## Ru(acac)2(CO)2 adsorbed on Ru(0001) precovered with 13.2 Al per nm², 1.59 nm² cell, acac: acetylacetonate
optB88-vdW//rev-vdW-DF2 results
remark: the same calculation in rev-vdW-DF2 missed its lab check on clean surfaces; the surface itself rearranges; the search may have missed a lower arrangement of the layer
E_ad (negative = bound): -2.73 eV
adsorption energy penalty vs. the clean surface (positive = weaker binding): 0.03 eV

## SiCH3 adsorbed on Si-terminated TiSi(210) (axes b < c < a)
rev-vdW-DF2 results
remark: this method missed its lab check
energy of formation from CH4(g), SiH4(g) and H2(g): 0.13 eV

## TiSi2 in Fddd, one S atom captured by the Si monovacancy
r2SCAN+rVV10 on rescaled r2SCAN geometries results
remark: not checked against measurements
log10 of the vacancy concentration per host atom required to trap 50% of the S at 100 °C: -68.9
log10 of the vacancy concentration per host atom required to trap 50% of the S at 400 °C: -38.3
log10 of the vacancy concentration per host atom required to trap 50% of the S at 800 °C: -24.1

## a-InGaZnO4 (6.9 OH/nm²), Cl atom (in Cl3Hf; bonded to Hf, and to Ga of the surface) of the adsorbed product of the step O-H* + HfCl4 → O-HfCl3* + HCl, coverage 0.86 per nm²
PBEsol ΔSCF on r2SCAN+rVV10 geometries results
remark: its lab check passed, but had no case like this; one small patch, and a learned potential made the glass; the surface is metastable, as it has a lower form; the product may have lower forms
chlorine 2p3/2 ionisation energy referred to the adsorbate-free surface's vacuum level after calibration against a single measured line: 203.89 eV

## hydroxylated monoclinic HfO2(-111), with 2.3 terminal OH and 2.3 bridging OH per nm², C atom (in C5H13O2Si; bonded to 3 H and O; one of 2 alike) of the adsorbed product of the step O-H* + Si(nPr)(OMe)3 → O-Si(nPr)(OMe)2* + MeOH, coverage 0.76 per nm²
r2SCAN ΔSCF on r2SCAN+rVV10 geometries results
remark: its lab check passed, but had no case like this; the product may have lower forms
carbon 1s ionisation energy referred to the adsorbate-free surface's vacuum level after calibration against a single measured line: 291.28 eV

## hydroxylated α-cristobalite SiO2(101) (single silanols, 4.9 OH/nm²), S atom (in Cl2HMoOS; bonded to H and Mo; accepting an H bond from O) of the adsorbed product of the step O-MoOCl3* + H2S → O-MoOCl2(SH)* + HCl (earlier: MoOCl4 binds at O-H and loses Cl as HCl), coverage 0.61 per nm²
r2SCAN+rVV10 results
remark: the product may have lower forms
bond length d(S-H): 1.35 Å
bond length d(S-Mo): 2.40 Å
d(H···A) of the H-bond accepted from O: 2.56 Å
height above the topmost non-hydrogen atom of the adsorbate-free surface: 1.4 Å

## the gas-phase ion-pair formation e⁻ + HfMeCl2 → HfCl2⁺ + CH3⁻ + e⁻
B2GP-PLYP-D3(BJ)//ωB97X-D3(BJ) results
remark: not checked against measurements
0 K thermochemical threshold energy: 10.63 eV

## polar o-phase (Pca21) Hf0.5Zr0.5O2 (010) film with 6 layers of metal ions and vacuum on both sides, polar axis c, Hf and Zr in alternate planes, at +3% biaxial strain, bare
r2SCAN+rVV10 results
remark: not checked against measurements
normal stress along the film's 5.21 Å in-plane cell edge for bulk material under identical strain (compression negative): 11.06 GPa
normal stress in the film plane at 90° to the 5.21 Å cell edge for bulk material under identical strain (compression negative): 9.24 GPa
magnitude of the in-plane shear component of the bulk stress tensor at the same strain (x along the 5.21 Å cell vector): 0.03 GPa
surface stress f_xx (x along the 5.21 Å cell edge, tensile > 0): -2.54 N/m
surface stress σ_s perpendicular to the 5.21 Å cell vector (negative if compressive): 1.69 N/m
absolute off-diagonal component of the surface stress tensor, with one axis along the 5.21 Å cell edge: 0.02 N/m

## amorphous In-Ga-Zn oxide (In:Ga:Zn = 1:1:2), In atom (bonded to 6 O at 2.11 to 2.37 Å), defect-free, quenched sample 4
LAK on r2SCAN geometries results
remark: such values missed their lab check, which had only other elements; a learned potential made the glass; the sign means little, as η is near 1
¹¹⁵In NMR quadrupolar coupling parameter C_Q: -155 MHz

## second intermediate in the aqueous cleavage of the Si-Si bond of SiH2-SiH2 in the ring SiH2(SiH2)4 (a cluster model of amorphous silicon) by F⁻, 3 further explicit waters, etchant at 1 mol/L, associative path; at this point: with the bond broken and a new group on the center
ωB97M-V/SMD//B3LYP-D4 results
IAO partial charge of the central Si: 0.89 e
q_IAO(leaving Si): -0.35 e
new-bond Si–F Wiberg index: 0.54

## dissociative electron attachment to gas-phase GeHF2Cl yielding Cl⁻ and GeHF2
PBE0-D3(BJ)//ωB97X-D3(BJ) results
remark: not checked against measurements
0 K thermochemical threshold energy: 0.54 eV

## the gas-phase dissociative electron attachment e⁻ + SiMeCl3 → SiMeCl2 + Cl⁻
CCSD(T)//ωB97X-D3(BJ) results
remark: not checked against measurements
0 K thermochemical threshold energy: 1.28 eV

## B on Si's site with added H near the interface of SiO2 on Si(001), 3.7 Å into the Si from interface 1
HSE06 results
remark: one site in one model; the passivant doesn't stay bonded at the defect; its depth differs with its charge
net spin polarization N↑ − N↓ in charge state -1: 1 μB
Hirshfeld spin moment of the Si atom carrying the most spin, charge state -1: 0.47 μB

## CH3CCH adsorbed on Mo(111)
optB88-vdW//rev-vdW-DF2 results
remark: the same calculation in rev-vdW-DF2 missed its lab check on binding energies
ΔG of adsorption at 200 °C and a pressure of 10 Pa, harmonic adsorbate model: -1.68 eV
ΔG of adsorption at 300 °C and a pressure of 10 Pa, harmonic adsorbate model: -1.41 eV
ΔG of adsorption at 400 °C and a pressure of 10 Pa, harmonic adsorbate model: -1.14 eV

## gaseous MgI2, name: magnesium diiodide
ωB97M-V without VV10//ωB97X-D3(BJ) results
molecular dipole moment: 0.00 D

## isolated neutral Cl–Pd atom pair, lowest electronic state found, relative to the separate atoms
scalar-relativistic CCSD(T) results
remark: not checked against measurements
interaction energy at a separation of 0.3 Å: 5550.1 eV
interaction energy at a separation of 0.35 Å: 3842.8 eV
interaction energy at a separation of 0.4 Å: 2675.2 eV
interaction energy at a separation of 0.45 Å: 1917.9 eV
interaction energy at a separation of 0.5 Å: 1413.4 eV
interaction energy at a separation of 0.6 Å: 816.8 eV